First-principles data

Ti2Cu2WRu3 [P4mm] by rMS-RPBEl -> energy of formation -0.1 eV per atom
Sr2RuSe4 [I4/mmm] by PBEsol -> volume 26 Å³ per atom
In4AsSb3 [I-42m] by PBEsol -> shear modulus (Hill average) 22.28 GPa, Young's modulus (Hill average) 57.70 GPa, elastic constant C11 66.65 GPa, elastic constant C12 36.97 GPa, elastic constant C13 37.07 GPa, elastic constant C33 66.33 GPa
Rb2MgMnF6 [Fm-3m], (001)-layered antiferromagnetic order by r²SCAN-L -> largest spin moment on one atom 4.607 μB
InCuFe2S4 [I-42m], ε_biax = +1.5% in the (001) plane, all other strains zero by PBEsol+DMFT -> calculated band gap 0.0 eV
Ti2ZnN [R-3m] by WC -> density of states within about 0.2 eV of the Fermi level 0.697 states/eV per atom, mean Fermi velocity 2.809 10⁵ m/s
C3H9ClPb [P21/m], external pressure of 4 GPa by HSE06+D3 -> calculated band gap 5.3 eV
AuSi [P63/mmc] by r²SCAN+SOC -> density of states within about 0.2 eV of the Fermi level 0.367 states/eV per atom, mean Fermi velocity 8.529 10⁵ m/s
BaHfSb2O8 [P-3m1] by MACE-MPA-0+D3(BJ) (machine-learned potential) -> energy of formation -2.2 eV per atom
CsCoC4O4 [I-4], (001) in-plane biaxial strain of -0.5% by r2SCAN -> volume 18 Å³ per atom
Ge5Si10C [P3m1] by r2SCAN -> energy of formation 0.2 eV per atom
NiTaF6 [P4/mmm], P4/mmm atomic arrangement with 33% mixed pairs by HSEsol -> net moment 0.2 μB per atom